Computed values

r²SCAN gives Pd3AgCuAu3In4 (P3m1) (remark: doubtful: the cell and its end members may not have kept one structure) a formation energy referenced to the P3m1 phases of Pd3AgCu4In4 and Pd3AgAu4In4 of -4.853 meV atom⁻¹.